Calculated properties

Task: estimate the r²SCAN result for CrVNb in Imma, no. 74.
Answer: small-sphere absorption in water over the 400–700 nm range 8.7 μm²/μm³ and small-sphere absorption in water over the 700–1350 nm range 2.5 μm²/μm³

Task: estimate the r²SCAN result for CuY2Si2 in C2/m, no. 12.
Answer: magnetic moment per atom 0.15 Bohr magnetons per atom

Task: estimate the r2SCAN+rVV10 result for CuCaRb2Cl5 in Cmc21, no. 36.
Answer: V_zz(Ca) 1.29 ×10²¹ V/m², asymmetry parameter η of the Ca EFG tensor 0.84, magnitude of C_Q(Ca) 1.28 MHz, highest-frequency Ca NQR line 0.253 MHz, V_zz(Cu) 5.90 ×10²¹ V/m² and asymmetry parameter η of the Cu EFG tensor 0.34

Q: What does r²SCAN give for CoY3Ca in C2/m, no. 12?
A: The magnetic moment per atom is 0.00 Bohr magnetons per atom.

Task: estimate the r²SCAN result for La3AsO7 in Cmcm, no. 63.
Answer: V_zz(As) 12.0 ×10²¹ V/m², asymmetry parameter η of the As EFG tensor 0.08, magnitude of C_Q(As) 89.9 MHz and highest-frequency As NQR line 45.0 MHz

Task: estimate the HSE result for IO2F in P212121.
Answer: theoretical band gap E_g 4.27 eV

Task: estimate the r2SCAN+rVV10 result for NaClO2·3H2O in P-1, no. 2.
Answer: theoretical smallest direct band-gap energy E_g,dir 3.56 eV

Q: What does r²SCAN give for Sn4Ce3Li4 in Immm, no. 71?
A: The magnitude of the Ce spin magnetic moment with spin-orbit coupling is 1.00 μB.